DFT results

Task: estimate the TASK result for a Si vacancy near the HfSiO₄/Si(001) interface (on the Si side, 1.8 Å from interface 1 (HfSiO₄ on the top (001) face of Si), site with 4 Si nearest neighbors) (remark: one site in one model; a metastable level in HSE06; a nearby site is lower; a lower state of another sort isn't counted; the defect moves or rebonds away from this site; its rebonding leaves an atom further out short of a bond; not converged with the cell's size; the same calculation in HSE06 missed its lab check).
Answer: (-1/-2) charge transition level above the Si VBM 0.74 eV

Q: What does DFT-HSE06 give for an interfacial O vacancy in the SiO₂/Si(001) model 3 (in the amorphous SiO₂, 5.6 Å away from interface 1) (remark: one site in one model; one charge is only metastable; includes a wider rearrangement of the stack; this method missed its lab check)?
A: The (+2/+1) charge transition level above the Si VBM is 1.21 eV, the (+2/0) charge transition level above the Si VBM is -0.24 eV and the (+1/0) charge transition level above the Si VBM is -1.68 eV.